Computed values

At the r²SCAN level, Ti4OsBi2 in I4/mcm, #140 shows a volume of 20.4 Å³/atom.
At the r²SCAN level, Nb7RhGa24 in P4/mmm, #123 shows a net magnetic moment of 0.00 μB/atom.
According to r²SCAN, ScInS3 in I41/amd, #141 has a binding energy of a hydrogen-like donor of 81.5 meV, an orbital radius of a hydrogen-like donor of 6.52 Å and a static permittivity that screens a point charge of 13.0.
According to r²SCAN, Ti3Tc2Pd (11-20) in P-3m1, #164 has a work function of 4.52 eV.
According to r²SCAN+rVV10, Sc5Te6 in C2/m has a shear modulus of 37 GPa and a Young's modulus of 91 GPa.
According to r²SCAN, Sc2Rh3In in P-3m1, #164 has a shear modulus of 71.6 GPa and a Young's modulus of 187 GPa.
At the HSE06 level, TiSnO4 in Cmmm, #65 shows a theoretical least direct gap of 3.47 eV, a density of 5.72 g/cm³ and an energy above competing phases of 34 meV/atom.
According to r²SCAN, Zn35NbO36 in Cm, #8 has a net magnetic moment of 0.00 μB/atom.
According to r²SCAN+rVV10, Ba11Sb10 in Immm, #71 has a bulk modulus of 32 GPa.
According to HSE06, Sc2AgSe in P63/mmc, #194 has a theoretical band gap of 0.00 eV.
According to r²SCAN, the (12-30) surface of Nb7Ru6B8 in P6/m has a work function of 5.07 eV.
At the the study of doping limits (r²SCAN+rVV10, against HSE06's band edges) level, CuGa2AsTe2 in I-4m2, #119 shows a n-type doping limit below the conduction-band bottom of 0.39 eV, a p-type doping limit above the valence-band top of -0.37 eV and a higher doping limit of 0.39 eV.
At the r²SCAN level, C15b MgCu4Sn (110) shows a surface energy of 1.39 J/m2.
According to a hydrogen-like model (on r²SCAN+rVV10's band mass), Al at an interstitial site in AgIn2AsS2 in I-4m2, #119 (remark: a hydrogen-like estimate) has a defect's donor level, below the conduction-band bottom of 0.01 eV and a defect's deepest level, from the nearer band edge of 0.09 eV.
At the a hydrogen-like model (on r²SCAN+rVV10's band mass) level, a Zr-on-As substitution in SbAsSe3 in Pnma, #62 (remark: a hydrogen-like estimate) shows a defect's donor level by HSE06, below the conduction-band bottom of 0.00 eV and a defect's deepest level by HSE06, from the nearer band edge of 0.00 eV.
According to r²SCAN+rVV10, the (210) surface of ZnTiN2 in Pna21 (remark: may be polar) has a surface energy of 2.07 J/m2.